Computed values

AgSH (silver(I) hydrosulfide) (P2₁2₁2₁, orthorhombic)
functional: r2SCAN meta-GGA
magnetic moment: 0.00 μB/atom

EuO(OH) (Pmn21)
functional: r2SCAN meta-GGA
largest atomic magnetic moment: 5.98 μ_B
saturation magnetization: 1.50 T
energy change from FM to the most stable non-FM ordering: 3 meV per magnetic atom

Rh₂ZnAl (P4/mmm, tetragonal)
functional: r2SCAN meta-GGA
mean atomic volume: 13.2 Å³/atom

Mn2Cr3MoO8 (R-3m)
functional: r2SCAN+U
mean atomic volume: 11.2 Å³/atom

Hf₃InC (Pm3̄m, cubic)
functional: r2SCAN meta-GGA
density ρ: 12.07 g/cm3
energy above the lowest-energy combination of other phases: 111 meV/atom
cohesive energy: 6.36 eV/atom
density of states at the Fermi level: 0.41 per eV per atom

MnSc₂Se₄ (Fd3̄m, cubic)
functional: r2SCAN+rVV10
mean atomic volume: 24.2 Å³/atom

CuF₂ (copper difluoride) (Pbca, orthorhombic)
functional: r2SCAN meta-GGA
density ρ: 5.12 g/cm3
energy above the lowest-energy combination of other phases: 13 meV/atom
cohesive energy: 3.70 eV/atom
experiment: CuF2 (P21/c): density 4.85 g/cm³, cohesive energy 3.55 eV per atom (heats of formation)

Rb₂AsTe₃ (P1̄, triclinic)
functional: r2SCAN+rVV10
mean atomic volume: 38.8 Å³/atom

HfSiTe (hafnium silicon telluride) (P4/nmm, tetragonal)
functional: r2SCAN+rVV10
monolayer ionization potential: 4.81 eV
ΔE_vac across an isolated layer: 0.00 eV
computed bandgap difference ΔE_g (isolated layer minus bulk crystal): 0.00 eV
net sheet magnetisation of a free-standing layer: 0 μB per nm²
layer exfoliation energy: 27.4 meV Å⁻²

Cs2AuAs (Cmcm)
functional: HSE06 hybrid DFT
computed smallest direct gap: 1.50 eV

CrSbO₄ (chromium antimonate) (I4₁md, tetragonal)
functional: r2SCAN+U+rVV10
magnetic moment: 0.00 μB/atom

K2BeTiO4 (C2221)
functional: r2SCAN meta-GGA
density ρ: 2.90 g/cm3
cohesive energy: 5.38 eV/atom

HgCdTe₂ (Pmn2₁, orthorhombic)
functional: r2SCAN+rVV10
elastic shear modulus: 11.9 GPa
modulus of elasticity in tension: 31.3 GPa

Sr₂VMoO₆ (Fmm2, orthorhombic)
functional: r2SCAN+U
computed smallest direct gap: 0.62 eV

MnRuP (P6̄2m, hexagonal)
functional: r2SCAN meta-GGA
enthalpy of formation: -0.66 eV/atom

Be7Se4S3 (P63)
functional: HSEsol
magnetic moment: 0.00 μB/atom

Na₂MnSiO₄ (sodium manganese orthosilicate) (Pc, monoclinic)
functional: r2SCAN+U
mean atomic volume: 13.1 Å³/atom

SrGeB₂Se₆ (P3₂, trigonal)
functional: DFT (PBEsol)
magnetic moment: 0.00 μB/atom

Cr₂Al (I4/mmm, tetragonal)
functional: r2SCAN meta-GGA
enthalpy of formation: -0.15 eV/atom
experiment: formation enthalpy -32.7 kJ/mol (C11)

elpasolite K₂NaInF₆
functional: DFT (PBE)
mean atomic volume: 16.6 Å³/atom

K₂(NH₃)H₂ (Amm2, orthorhombic)
functional: DFT (PBE)
enthalpy of formation: -0.24 eV/atom

Mg3Re2B10 (Cmmm)
functional: DFT (PBE)
mean atomic volume: 8.9 Å³/atom

Li₃BN₂ (lithium boronitride) (C2/m, monoclinic)
functional: r2SCANh
magnetic moment: 0.00 μB/atom

Cs2BiCl6 (Fm-3m)
functional: r2SCAN+U
magnetic moment: 0.00 μB/atom

Li₃Al₃Se₄S₂ (Pna2₁, orthorhombic)
functional: r2SCANh
enthalpy of formation: -1.37 eV/atom

LiCuCr₂S₄ (Imma, orthorhombic)
functional: r2SCAN meta-GGA
remark: the magnetic order is undecided
magnetic moment: 0.75 μB/atom

RbNaIrO₄ (P1̄, triclinic)
functional: r2SCAN meta-GGA
enthalpy of formation: -1.29 eV/atom

Ca₂Mn₅O₈ (I4/mmm, tetragonal)
functional: r2SCAN+U
largest atomic magnetic moment: 4.29 μ_B
energy change from FM to the most stable non-FM ordering: -31 meV per magnetic atom

CaCuF₄ (I4/mcm, tetragonal)
functional: DFT (PBE)
magnetic moment: 0.00 μB/atom

Rb2KGdCl6 (Fm-3m)
functional: r2SCAN meta-GGA
largest atomic magnetic moment: 6.94 μ_B
saturation magnetization: 0.23 T
energy change from FM to the most stable non-FM ordering: 0.0 meV per magnetic atom

CrNpS3 (Pnma)
functional: HSE06 hybrid DFT
bandgap calculated with the HSE06 hybrid functional: 0.79 eV

Tl₂AgI₃ (R3̄, rhombohedral)
functional: r2SCAN+rVV10
K_0: 22 GPa